GW (G₀W₀@r²SCAN) predicts that monoclinic Ba₄Sr₃MgSi₄ (barium strontium magnesium silicide) [#6] has a calculated smallest direct gap of 0.506 eV.
r2SCAN meta-GGA predicts that tetragonal Cu₅S₄Te [#82] has a reflectance at 589 nm of 80.01 %, a refractive index at 589 nm of 0.310, an extinction coefficient at 589 nm of 2.120, a refractive index at 193 nm of 2.008 and an extinction coefficient at 193 nm of 1.820.
optB88-vdW predicts that Hf2ZrGe2 [P4/mbm] has a density of states within about 0.2 eV of the Fermi level of 0.735 states/eV per atom.
HSE06 hybrid DFT predicts that wurtzite zinc oxide ((101̄0) plane strained biaxially by -1.2%) has a calculated smallest direct gap of 2.481 eV, a hole mass (harmonic mean over directions) of 0.759 m_e, an energy relative to the unstrained cell of 2.351 meV/atom and a mean in-plane stress, positive in tension of -2.366 GPa. In experiments on unstrained ZnO (hexagonal, P63mc), the band gap is 3.3 eV. In experiments on unstrained ZnO (wurtzite, P63mc), the hole mass is 0.59 m_e (single value).
DFT (PBEsol) gives trigonal PbCdSnTe₃ (lead cadmium tin telluride) [#156] (+3.6% biaxial strain parallel to (0001), zero out-of-plane strain) an energy relative to the unstrained cell of 24.34 meV/atom and a mean in-plane stress, positive in tension of 3.291 GPa.
DFT-LDA predicts that orthorhombic intermetallic Ta₂NbIr₃In₃ [#38] (remark: doubtful: it includes the strain energy of another functional's geometry) has an energy of formation of -0.26 eV/atom.
DFT (PBEsol) gives trigonal Mg₄Sn₂STe₅ [#156] an energy of formation of -0.68 eV/atom.
DFT (PBEsol) gives MoAl8 [I4/mmm] a volume of 15.7 Å³/atom.
r²SCAN+rVV10 predicts that monoclinic Mg₂MnIBr₅ [#8] (alternating spin-up and spin-down (001) planes) has a largest spin moment on one atom of 4.593 μB and an energy relative to the ferromagnetic start of -0.96 meV per Mn atom.
HSE06 hybrid DFT predicts that tetragonal GdAgSe₂ (gadolinium silver selenide) [#109] (under an applied pressure of 1.5 GPa) has a net moment of 1.75 μB/atom.
r²SCAN+D3(BJ)-ATM gives Zr3Se2 [I4/mmm] a volume of 21.7 Å³/atom.
r2SCAN meta-GGA gives triclinic K₄Ca₄AsP₃ [#2] a mean electron mass of 0.31 m_e.
HSE06 hybrid DFT predicts that Rb2KCu3Sb2 [R-3m] has a volume of 31.6 Å³/atom.
PBEsol+D3 predicts that triclinic Na₃Cu₃P₂S₈ [#1] (remark: doubtful) has a hole mass (harmonic mean over directions) of 1.110 m_e.
DFT (PBEsol) predicts that orthorhombic intermetallic Mn₂Co₃Sn [#65] has an energy of formation of -0.01 eV/atom.
r²SCAN+SOC predicts that tetragonal intermetallic InGa₂ [#139] (+3% biaxial strain parallel to (001), zero out-of-plane strain) (remark: doubtful: the k-mesh, or the interpolation on it, may be too coarse) has an energy relative to the unstrained cell of 13.31 meV/atom and a mean in-plane stress, positive in tension of 2.919 GPa.